Simulation summary

Ag2ZnIn in #160 was studied in HSE06, where its computed energy gap equals 0.00 eV.
Within PBEsol, Sc4InGaN6 in C2/m is found to have a volume per atom of 11.1 Å^3/atom.
CrFeCoSn in #216 was studied in HISS, where its total magnetic moment per atom equals 2.19 μB per atom.
Within rSCAN, VSbO5 in #15 (remark: doubtful: it includes the strain energy of another functional's geometry) is found to have a formation energy per atom of -2.02 eV per atom.